Simulation summary

1. K4H2ClBr (No. 10), biaxial ε∥ = -1.5%, (001) plane: HSE theoretical min. direct gap 4.750 eV, elastic strain energy 1.099 meV atom⁻¹, direction-averaged in-plane stress σip (positive for tension) -0.414 GPa
2. wurtzite-derived Mg2SbN3 (Cmc21): PET-MAD-S 1.6 (machine-learned potential) average volume per atom 13.6 Å3/atom
3. Ga2AlPAs2 (No. 156), biaxial ε∥ = +1.5%, (0001) plane: r²SCAN elastic strain energy 5.346 meV atom⁻¹, direction-averaged in-plane stress σip (positive for tension) 2.619 GPa
4. MgCu2GeTe4 (No. 121): r²SCAN harmonic mean of the directional hole effective masses 0.159 m₀, largest normal-mode wavenumber at the simulation cell's Brillouin-zone center 262.4 cm^-1
5. Al2In2PAs3 (No. 12), biaxial ε∥ = +2.4%, (001) plane: r²SCAN density of electronic states g(E) within roughly 0.2 eV on either side of the Fermi level 0.387 states/eV per atom, elastic strain energy 10.09 meV atom⁻¹, direction-averaged in-plane stress σip (positive for tension) 3.307 GPa
6. TaIr (No. 62): PET-OMat-S (machine-learned potential) elastic Debye temperature θD 302.7 K
7. K2TlBiI4Br2 (No. 1): MACE-MPA-0+D3(BJ) (machine-learned potential) compression modulus 15 GPa
8. PdNi2 (No. 69): rMS-RPBEl magnetic moment 0.57 μ_B/atom